* atomic C on the Si-terminated C54-TiSi2(111) surface, axes a < b < c, 1.5 C atoms/nm², most stable site: rev-vdW-DF2 (remark: the clean surface is partly reconstructed; a host atom moved far off its site) maximum host-atom displacement 1.22 angstrom, elastic strain energy stored in the host lattice 1.13 eV
* free-standing monolayer h-BN with a six-atom hole (one ring) whose 6 rim atoms each carry one H, in a periodic sheet of 72 atoms: HSE06-D3(BJ) on r2SCAN+rVV10 geometries calculated gap between the filled and empty levels at Γ 5.62 eV
* H/GaN(000$\bar{1}$), neutral C atom on N's site, H adatoms at 0.75 per surface atom, 1.05 nm² cell: r2SCAN+rVV10 (remark: the polar slab has an unscreened field) Bader charge of the C atom (in the top atomic layer (a covered site)) -1.24 e, Bader charge of the C atom (in the top atomic layer (a threefold site)) -1.35 e, Bader charge of the C atom (in the third atomic layer) -1.55 e, Bader charge of the C atom (in the fifth atomic layer) -1.50 e
* Mo(110)/a-Al$_{2}$O$_{3}$/Mo(110) (+6.2 O/nm²), Al atom (bonded to 4 O at 1.77 to 1.82 Å; 2.1 Å from the defect's centre; 2.5 Å into the amorphous Al2O3 from the electrode's outer plane) at an O vacancy (3.9 Å into the amorphous Al2O3 from the electrode's outer plane) in a stack: r2SCAN ΔSCF (remark: atoms' shifts narrowly missed their lab check; one small model of the interface; the stack has a lower, rebuilt form; includes a wider rearrangement of the stack; the oxide's binding energies are probably too high) Al 2p core-electron binding energy (CEBE) from the Fermi level, with one-line calibration to experiment 74.82 eV